Simulation summary

HISS predicts that a (11-20) film of BaLaPd2Ga2 (about 9 Å thick, with Sn for the outermost Ga) has a calculated E_g of 0.0 eV.
DFT-HSE06 gives the (112̄0) surface of Ga4 Hg1 Sb4 Te1 [R3m, No. 160] (thickness t = 8.7 Å) a calculated E_g of 1.2 eV.
HSEsol predicts that the (100) surface of Sb1 Sc1 Te1 [Pnma, No. 62] (thickness t = 15.0 Å) has a calculated E_g of 0.0 eV.
r2SCAN+SOC predicts that the (11-20) surface of Co2PdNi [P-6m2] (3.8 Å film) has a calculated E_g of 0.0 eV.
DFT-PBEsol gives the (010) surface of Hf2 N6 Sc3 Zr1 [C2/m, No. 12] (thickness t = 9.5 Å) a calculated E_g of 0.0 eV.
HISS gives the (110) surface of Au1 Ca2 Pt1 [P2₁/m, No. 11] (thickness t = 10.2 Å) a calculated E_g of 0.0 eV.
DFT-HSE06 predicts that As1 S1 Sc3 Se1 [Imm2, No. 44] has a calculated E_g of 0.0 eV.
DFT-HSE06 gives a (001)-oriented film of Au1 La1 (ca. 9 Å thick, outermost gold exchanged for copper) a calculated E_g of 0.0 eV.